Simulation summary

With r2SCAN, we obtain for Ti4C5 (space group I4/m) (on the lattice of Ti4N5) an avg. NN distance rNN of 2.053 angstrom and a d_avg (C site to first-shell neighbours) of 2.083 angstrom.

Calculations on Ta2Nb2CN (space group P-3m1) (on the lattice of Ta2Mo2CN) with r2SCAN yield an avg. NN distance rNN of 2.152 angstrom and a mean distance d_avg of the 3 nearest atoms from the Nb site of 2.141 angstrom.

With r2SCAN, we obtain for SrGaAlTeSe3 (space group Aem2) (same cell size and shape as SrInAlTeSe3) an avg. NN distance rNN of 2.588 angstrom and a mean distance d_avg of the 4 nearest atoms from the Ga site of 2.528 angstrom.

Calculations on Zr5Al (space group Cmmm) (on the lattice of Zr5In) with r2SCAN yield an avg. NN distance rNN of 3.150 angstrom and a mean distance d_avg of the 12 nearest atoms from the Al site of 3.155 angstrom.

Calculations on Mn3V2O8 (space group P-1) (on the lattice of Zn3V2O8) with r2SCAN yield an avg. NN distance rNN of 1.785 angstrom and a d_avg (Mn site to first-shell neighbours) of 2.047 angstrom.

With r2SCAN, we obtain for Mo2VRh (space group P4/mmm) (same cell size and shape as Ta2VRh) an avg. NN distance rNN of 2.699 angstrom and a mean distance d_avg of the 14 nearest atoms from the Mo site of 2.911 angstrom.

With r2SCAN, we obtain for PdSnSb (space group F-43m) (same cell size and shape as NiSnSb) an avg. NN distance rNN of 2.732 angstrom and a mean distance d_avg of the 8 nearest atoms from the Pd site of 2.732 angstrom.

With r2SCAN, we obtain for NbTiN (space group P31m) (same cell size and shape as NbVN) an avg. NN distance rNN of 2.061 angstrom and a mean distance d_avg of the 3 nearest atoms from the Ti site of 2.030 angstrom.

Calculations on CdZnSnSe4 (space group I-4) ((001) in-plane biaxial strain of +2%, no out-of-plane cell relaxation) with r2SCAN yield an avg. NN distance rNN of 2.523 angstrom, a smallest first-neighbour distance of zinc of 2.480 angstrom and a longest Zn–neighbour distance in the first coordination sphere of 2.480 angstrom.

Calculations on Lu3AlC (space group Pm-3m) (same cell size and shape as Y3AlC) with PBEsol yield an avg. NN distance rNN of 2.619 angstrom and a mean distance d_avg of the 2 nearest atoms from the Lu site of 2.419 angstrom.

With r2SCAN, we obtain for LaPO3 (space group R3m) (same cell size and shape as LaAsO3) an avg. NN distance rNN of 1.785 angstrom and a mean distance d_avg of the 3 nearest atoms from the P site of 1.636 angstrom.

With PBEsol, we obtain for Sb3GaN2As2 (space group Cmm2) (same cell size and shape as In3GaN2As2) an avg. NN distance rNN of 2.169 angstrom and a d_avg (Sb site to first-shell neighbours) of 2.342 angstrom.

With rVV10, we obtain for InGeCrF6 (space group P3) (same cell size and shape as InSnCrF6) an avg. NN distance rNN of 2.014 angstrom.

Calculations on TiTeSe2S2 (space group P-1) ((100) in-plane biaxial strain of +3.6%, no out-of-plane cell relaxation) with r2SCAN+D3(BJ) yield an avg. NN distance rNN of 2.542 angstrom, a smallest first-neighbour distance of sulfur of 2.454 angstrom and a longest S–neighbour distance in the first coordination sphere of 2.665 angstrom.

With r2SCAN, we obtain for Ca6Se3O2 (space group C2/m) ((001) in-plane biaxial strain of +1%, no out-of-plane cell relaxation) an avg. NN distance rNN of 2.612 angstrom, a smallest first-neighbour distance of selenium of 2.834 angstrom and a longest Se–neighbour distance in the first coordination sphere of 2.932 angstrom.

Calculations on KLiO (space group Cmce) (+1.5% shear strain between [100] and [010]) with r2SCAN yield an avg. NN distance rNN of 2.171 angstrom, a smallest first-neighbour distance of potassium of 2.795 angstrom and a longest K–neighbour distance in the first coordination sphere of 3.465 angstrom.

Calculations on Sr4O2SBr2 (space group C2/m) with r2SCAN (remark: doubtful: two programs disagree under PBEsol) yield an avg. NN distance rNN of 2.601 angstrom and a lattice constant a of 16.05 angstrom.

Calculations on In2Ga2AlAs5 (space group I-4m2) ((001) in-plane biaxial strain of +1.6%, no out-of-plane cell relaxation) with HSE06 yield an avg. NN distance rNN of 2.534 angstrom, a smallest first-neighbour distance of gallium of 2.510 angstrom and a longest Ga–neighbour distance in the first coordination sphere of 2.517 angstrom.

With r2SCAN, we obtain for Ga5P2As2Sb (space group I-4m2) (same cell size and shape as In5P2As2Sb) an avg. NN distance rNN of 2.627 angstrom and a mean distance d_avg of the 4 nearest atoms from the Ga site of 2.650 angstrom.

With r2SCAN+D3(BJ), we obtain for InGaI6 (space group C2) (same cell size and shape as InGaAt6) an avg. NN distance rNN of 2.835 angstrom and a mean distance d_avg of the 2 nearest atoms from the I site of 2.884 angstrom.

Calculations on Sr2PdSe (space group R-3m) (same cell size and shape as Ba2PdSe) with r2SCAN yield an avg. NN distance rNN of 3.286 angstrom and a mean distance d_avg of the 6 nearest atoms from the Sr site of 3.292 angstrom.

Calculations on h-boron nitride (space group P6_3/mmc) ((0001) in-plane biaxial strain of +2.4%, no out-of-plane cell relaxation) with r2SCAN+rVV10 yield an avg. NN distance rNN of 1.479 angstrom, a smallest first-neighbour distance of nitrogen of 1.479 angstrom and a longest N–neighbour distance in the first coordination sphere of 1.479 angstrom.

With HSE06, we obtain for Hg2Zn4TeSSe4 (space group C2) ([100], [010] shear strain component = +2.4%) an avg. NN distance rNN of 2.481 angstrom, a smallest first-neighbour distance of sulfur of 2.349 angstrom and a longest S–neighbour distance in the first coordination sphere of 2.614 angstrom.

Calculations on PdAu2Zn2 (space group R-3m) (-1.5% biaxial strain in the (0001) plane, other dimensions held) with r2SCAN yield an avg. NN distance rNN of 2.590 angstrom, a smallest first-neighbour distance of gold of 2.583 angstrom and a longest Au–neighbour distance in the first coordination sphere of 3.255 angstrom.

Calculations on Hf3TiPd2 (space group P4mm) ((001) in-plane biaxial strain of -2.4%, no out-of-plane cell relaxation) with r2SCAN yield an avg. NN distance rNN of 2.788 angstrom, a smallest first-neighbour distance of hafnium of 2.821 angstrom and a longest Hf–neighbour distance in the first coordination sphere of 3.507 angstrom.

Calculations on CdPbF6 (space group R-3) (same cell size and shape as MgPbF6) with r2SCAN yield an avg. NN distance rNN of 2.080 angstrom and a mean distance d_avg of the 6 nearest atoms from the Cd site of 2.195 angstrom.

Calculations on ZnIr2Sn2 (space group P-3m1) (on the lattice of MgIr2Sn2) with r2SCAN yield an avg. NN distance rNN of 2.705 angstrom and a mean distance d_avg of the 6 nearest atoms from the Zn site of 2.736 angstrom.

Calculations on W2Pt (space group I4/mcm) (same cell size and shape as W2Co) with r2SCAN yield an avg. NN distance rNN of 2.396 angstrom and a mean distance d_avg of the 10 nearest atoms from the Pt site of 2.532 angstrom.

With r2SCAN+rVV10, we obtain for MnSeF (space group P3m1) ([11-20], [1-100] shear strain component = +1.5%) an avg. NN distance rNN of 2.259 angstrom, a smallest first-neighbour distance of fluorine of 2.140 angstrom and a longest F–neighbour distance in the first coordination sphere of 2.183 angstrom.

With r2SCAN+D3(BJ), we obtain for GeTe (space group Cmc21) (on the lattice of SiTe) an avg. NN distance rNN of 2.518 angstrom and a mean distance d_avg of the 4 nearest atoms from the Ge site of 2.518 angstrom.

With r2SCAN, we obtain for TaRuSb (space group F-43m) (+3.6% uniaxial strain along [001], other dimensions held) an avg. NN distance rNN of 2.699 angstrom, a smallest first-neighbour distance of tantalum of 2.699 angstrom and a longest Ta–neighbour distance in the first coordination sphere of 2.699 angstrom.

With r2SCAN, we obtain for Pt2CuAu (space group I4/mmm) (same cell size and shape as Pt2CuZn) an avg. NN distance rNN of 2.646 angstrom and a mean distance d_avg of the 12 nearest atoms from the Au site of 2.700 angstrom.